First-principles data

At the PBEsol level, P substituting for S (site 2 of 3) in orthorhombic ordered CdS<sub>0.875</sub>Se<sub>0.125</sub> (#65) (14.3% P substitution) shows a lattice constant a of 7.726 Å, a lattice constant b of 21.81 Å, a lattice constant c of 3.813 Å, a mean distance from the doped site to its 6 nearest neighbours of 2.688 Å and a change in volume per atom of 0.012 %. At the PBE level, Se substituting for Te (next to 2 Bi and 1 Sb) in a sheet of BiSbTe<sub>3</sub> (1/12 substitution) shows a lattice constant a of 4.349 Å, a lattice constant b of 7.541 Å, a height between the outermost atoms of 7.548 Å, a mean distance from the doped site to its 3 nearest neighbours of 2.876 Å and a change in area per atom of -0.857 %. At the PBE+D3(BJ) level, Te at the Cl position (Te_Cl) in ordered TiNCl0.5Br0.5 (R3m) (1 in 4) shows a lattice constant a of 3.399 Å, a lattice constant c of 28.41 Å, a mean distance from the doped site to its 6 nearest neighbours of 3.051 Å and a change in volume per atom of 3.199 %. At the PBEsol level, Co substituting for Au in Au (Fm-3m) (12.5% Co) shows a lattice constant a of 4.031 Å, a mean distance from the doped site to its 12 nearest neighbours of 2.850 Å and a change in volume per atom of -3.680 %. At the PBEsol level, Cd3Zn3Se2Te4 (P3m1) shows a lattice constant a of 4.325 Å and a lattice constant c of 21.47 Å. According to PBE, Ni substituting for Li (site 1 of 2) in Li2TaNbO6 (R3) (1 in 8) has a lattice constant a of 5.190 Å, a lattice constant c of 14.00 Å, a mean distance from the doped site to its 6 nearest neighbours of 2.157 Å and a change in volume per atom of 0.329 %. According to PBE, S substituting for Br in orthorhombic LaSeBr (#62) (12.5% S substitution) has a lattice constant a of 7.846 Å, a lattice constant b of 4.506 Å, a lattice constant c of 9.415 Å, a mean distance from the doped site to its 12 nearest neighbours of 3.371 Å and a change in volume per atom of -1.608 %. According to PBEsol, monoclinic In<sub>2</sub>SbBi (#11) has a lattice constant a of 4.866 Å, a lattice constant b of 4.831 Å, a lattice constant c of 9.679 Å, a density of 8.180 g/cm³, a mean distance to the nearest neighbour of 3.038 Å and a β of the conventional cell of 90.00 °. According to rev-vdW-DF2, monoclinic ordered W<sub>0.25</sub>Mo<sub>0.75</sub>SeTe (#6) has a lattice constant a of 5.917 Å, a lattice constant b of 3.419 Å and a lattice constant c of 13.63 Å. According to PBE, rhombohedral ZrTaCN (#160) has a lattice constant a of 3.208 Å and a lattice constant c of 15.83 Å. According to PBE, Cd substituting for Na (site 2 of 2) in rhombohedral ordered NaTa<sub>0.5</sub>Nb<sub>0.5</sub>O<sub>3</sub> (#146) (1/6 substitution) has a lattice constant a of 5.548 Å, a lattice constant c of 13.77 Å, a mean distance from the doped site to its 6 nearest neighbours of 2.513 Å and a change in volume per atom of -0.249 %. According to r2SCAN, hexagonal tungsten mononitride (#194) has a lattice constant a of 2.839 Å and a lattice constant c of 11.58 Å. At the PBEsol level, Bi substituting for Hf (site 1 of 2) in tetragonal ordered Hf<sub>0.75</sub>Zr<sub>0.25</sub>O<sub>2</sub> (#121) (1/6 substitution) shows a lattice constant a of 5.087 Å, a lattice constant c of 10.43 Å, a mean distance from the doped site to its 4 nearest neighbours of 2.196 Å and a change in volume per atom of 3.478 %. According to PBEsol, Se substituting for P (next to 3 Al and 1 In) in trigonal In<sub>2</sub>AlN<sub>2</sub>P (#156) (1/6 substitution) has a lattice constant a of 3.611 Å, a lattice constant c of 17.96 Å, a mean distance from the doped site to its 4 nearest neighbours of 2.508 Å and a change in volume per atom of 1.192 %. According to r2SCAN, Ca substituting for Na (site 2 of 3) in monoclinic Na<sub>2</sub>TaO<sub>3</sub> (#12) (1/12 substitution) has a lattice constant a of 5.543 Å, a lattice constant b of 9.096 Å, a lattice constant c of 5.829 Å, a mean distance from the doped site to its 6 nearest neighbours of 2.364 Å and a change in volume per atom of 0.585 %. According to PBEsol, cubic NbIn<sub>3</sub>N<sub>4</sub> (#221) has a lattice constant a of 4.610 Å. At the PBEsol level, Y substituting for Sr in SrAl4 (I4/mmm) (1 in 5) shows a lattice constant a of 4.375 Å, a lattice constant c of 11.14 Å, a mean distance from the doped site to its 16 nearest neighbours of 3.426 Å and a change in volume per atom of -2.176 %. According to PBE, N substituting for C in CrCTe (Pmn21) (12.5% N) has a lattice constant a of 3.385 Å, a lattice constant b of 4.761 Å, a lattice constant c of 5.790 Å, a mean distance from the doped site to its 4 nearest neighbours of 2.093 Å and a change in volume per atom of 0.141 %. Experimentally, NbB2 (P6/mmm) has a = 3.089, c = 3.3 Å (ε, AlB2 type). According to r2SCAN, hexagonal niobium diboride has a lattice constant a of 3.101 Å and a lattice constant c of 3.325 Å. At the PBEsol level, rhombohedral In<sub>2</sub>NAs (#160) shows a lattice constant a of 3.856 Å, a lattice constant c of 19.80 Å, a density of 6.226 g/cm³, a mean distance to the nearest neighbour of 2.289 Å and a mean distance from N to its 4 nearest neighbours of 2.260 Å. According to PBE, Ag substituting for Au in tetragonal MnAu<sub>2</sub> (#139) (1/18 substitution) has a lattice constant a of 3.385 Å, a lattice constant c of 8.827 Å, a mean distance from the doped site to its 10 nearest neighbours of 2.850 Å and a change in volume per atom of -0.015 %. At the PBEsol level, Ba2HfNbO6 (P4/mmm) shows a lattice constant a of 4.117 Å and a lattice constant c of 8.246 Å. At the PBE level, C substituting for N (site 1 of 4) in rhombohedral Ti<sub>6</sub>NbN<sub>7</sub> (#166) (4.76% C substitution) shows a lattice constant a of 3.021 Å, a lattice constant c of 52.02 Å, a mean distance from the doped site to its 6 nearest neighbours of 2.136 Å and a change in volume per atom of 0.316 %. At the PBE level, a sheet of MoO2Br2 shows a lattice constant a of 3.983 Å, a lattice constant b of 7.775 Å and a height between the outermost atoms of 4.832 Å.